Simulation summary

Q: What does r2SCAN+rVV10 give for the etch step F2(g) → F (on a further Si) + F (on a further Si and a further Si), with the surface's Si-Si parted (the first reaction of F2 near the Si-Si back bond of (*Si)SiF3; once the site has reacted with 2 F2) on Si(100)-(2×1), with one F on each dimer atom (1.18 nm² cell)?
A: The change in zero-point energy on adsorption, before reaction is 0.02 eV and the zero-point contribution to the reaction energy, referenced to the separated reactants and taken to the product is 0.06 eV.

Q: What does r2SCAN+rVV10 give for the reaction O-AlMe2* + NH2 → O-AlMe(CH2)* + NH3 (hydrogen abstraction by a radical; following O-H* + AlMe3 → O-AlMe2* + CH4; the grafted Al is bonded to one O and one OH of the surface) on OH-terminated α-cristobalite SiO2(101) with 4.9 OH nm⁻² as single silanols (1.63 nm² cell) (remark: no other adsorption site was searched)?
A: The ΔZPE_ads (pre-reaction state) is 0.10 eV.